Calculated properties

intermetallic KCoNiIn9 (P-6m2), +2.4% biaxial strain in the (10-10) plane by PBEsol (remark: doubtful: the k-mesh, or the interpolation on it, may be too coarse) => density of states within about 0.4 eV of the Fermi level 0.350 states/eV per atom
Na2MnZnP2 (P-4m2) by SevenNet-0 (machine-learned potential) => formation energy -0.39 eV per atom